* fluorine-assisted abstraction SiH4* + F* → SiH3* + HF* on Mo(110) precovered with 7.1 F per nm², simulation cell of 1.12 nm² in the surface plane: harmonic transition-state theory on r2SCAN+rVV10//rev-vdW-DF2 (remark: the same calculation in rev-vdW-DF2 missed its lab check on clean surfaces' barriers; the layer rearranges into a higher form than its reference, and a lower one may exist; an adsorbed state may be short-lived; it may split as it lands; only an estimate, as no saddle converged) lg(k_f/s⁻¹) at 200 °C, site-normalised, unit coverages -3.4, lg(k_f/s⁻¹) at 300 °C, site-normalised, unit coverages -0.4, lg(k_f/s⁻¹) at 400 °C, site-normalised, unit coverages 1.7
* ring opening of adsorbed cyclo[C(CH3)(O)CHCHCHCH] to CH3C(O)CHCHCHCH* on Rh(211): harmonic transition-state theory on rev-vdW-DF2 (remark: this method missed its lab check on barriers) decadic logarithm of the forward rate coefficient in s⁻¹ at 200 °C 5.2, decadic logarithm of the forward rate coefficient in s⁻¹ at 300 °C 6.6, decadic logarithm of the forward rate coefficient in s⁻¹ at 400 °C 7.6, 300 °C reverse rate constant, log10(k/s⁻¹) 2.5
* the reaction CHCHCHCO* + O* → CCHCHCO* + OH* on Ru(0001): harmonic transition-state theory on optB88-vdW//rev-vdW-DF2 (remark: the same calculation in rev-vdW-DF2 missed its lab check on barriers) lg(k_f/s⁻¹) at 200 °C, site-normalised, unit coverages -1.8, lg(k_f/s⁻¹) at 300 °C, site-normalised, unit coverages 0.9, lg(k_f/s⁻¹) at 400 °C, site-normalised, unit coverages 2.7, log10 of the reverse rate coefficient in s⁻¹ per surface site at 300 °C, for unit coverages of the reacting species 3.6
* reaction Al(EtCp)(CH3)2* → Al(EtCp)(CH3)* + CH3* on Al-terminated RuAl(100): harmonic transition-state theory on rev-vdW-DF2 (remark: this method missed its lab check on barriers) decadic logarithm of the forward rate coefficient in s⁻¹ at 200 °C 3.0, decadic logarithm of the forward rate coefficient in s⁻¹ at 300 °C 4.9, decadic logarithm of the forward rate coefficient in s⁻¹ at 400 °C 6.2, log10 of the reverse rate coefficient in s⁻¹ per surface site at 300 °C, for unit coverages of the reacting species 6.0, log10 of the reaction probability per incident gas molecule at 300 °C -0.1
* the reaction SiOH* → OH* + Si* on Si-terminated tetragonal MoSi2(112): harmonic transition-state theory on RPBE//rev-vdW-DF2 (remark: the surface itself rearranges) decadic logarithm of the forward rate coefficient in s⁻¹ at 200 °C 5.5, decadic logarithm of the forward rate coefficient in s⁻¹ at 300 °C 6.7, decadic logarithm of the forward rate coefficient in s⁻¹ at 400 °C 7.6
* the reaction cyclo[CH2CH2CH2CH2CH2CH2CH2CH2]* → cyclo[CH2CH2CH2CH2CH2CH2CH2CH]* + H* on Ir(111): harmonic transition-state theory on RPBE//rev-vdW-DF2 (remark: the reactant is unbound in this method, so this means little) decadic logarithm of the forward rate coefficient in s⁻¹ at 200 °C 4.4, decadic logarithm of the forward rate coefficient in s⁻¹ at 300 °C 5.8, decadic logarithm of the forward rate coefficient in s⁻¹ at 400 °C 6.8
* reaction Al(EtCp)Cl* → AlCl* + (EtCp)* on Al/Ni-terminated NiAl(110): harmonic transition-state theory on RPBE//rev-vdW-DF2 (remark: the saddle has no imaginary mode on a rigid slab) decadic logarithm of the forward rate coefficient in s⁻¹ at 200 °C 5.1, decadic logarithm of the forward rate coefficient in s⁻¹ at 300 °C 6.4, decadic logarithm of the forward rate coefficient in s⁻¹ at 400 °C 7.2, log10 of the reverse rate coefficient in s⁻¹ per surface site at 300 °C, for unit coverages of the reacting species 11.1
* the reaction SiH2F* → SiHF* + H* on Si-terminated IrSi(011) (axes b < a < c): harmonic transition-state theory on RPBE//rev-vdW-DF2 (remark: no saddle, as the path falls straight to the products) decadic logarithm of the forward rate coefficient in s⁻¹ at 200 °C 8.6, decadic logarithm of the forward rate coefficient in s⁻¹ at 300 °C 9.2, decadic logarithm of the forward rate coefficient in s⁻¹ at 400 °C 9.7, log10 of the reverse rate coefficient in s⁻¹ per surface site at 300 °C, for unit coverages of the reacting species 7.0
* H atom transfer from adsorbed CH3CH(CH3)NCHC to the Si-terminated CoSi2(111) surface, leaving CH3C(CH3)NCHC*: harmonic transition-state theory on rev-vdW-DF2 (remark: this method missed its lab check on barriers) decadic logarithm of the forward rate coefficient in s⁻¹ at 200 °C 1.4, decadic logarithm of the forward rate coefficient in s⁻¹ at 300 °C 3.3, decadic logarithm of the forward rate coefficient in s⁻¹ at 400 °C 4.7, log10 of the reverse rate coefficient in s⁻¹ per surface site at 300 °C, for unit coverages of the reacting species 5.3